DFT results

* HfV3O8 (No. 47): PBEsol (remark: doubtful) largest atomic spin magnetic moment 0.879 μB
* Pb6S5Te (P3m1): r2SCAN (remark: doubtful: it includes the strain energy of another functional's geometry) E_form -0.50 eV atom⁻¹
* Hg4S2SeTe (P3m1), -1% biaxial strain in the (11-20) plane: Stillinger-Weber (force field) average volume per atom 27.5 Å³ per atom
* InGaPAs (No. 160), +1.5% (0001) biaxial strain: GFN1-xTB (tight binding) lowest optical phonon frequency at Γ (imaginary shown as negative) 37.98 cm^-1
* NbTaN2 (No. 164), lattice parameters set to HfTaN2 values: PBE (remark: without LO-TO splitting) ω_max(Γ) 458 cm^-1
* Er2EuMn9 (No. 166): PBE+U average volume per atom 16.0 Å³ per atom
* ferric antimonate (No. 22), +2.4% (100) biaxial strain: CHGNet 0.3.0 (machine-learned potential) average volume per atom 13.5 Å³ per atom
* Ni2GaSb (No. 31), +3.6% (001) biaxial strain: PET-MAD-S 1.6 (machine-learned potential) average volume per atom 14.9 Å³ per atom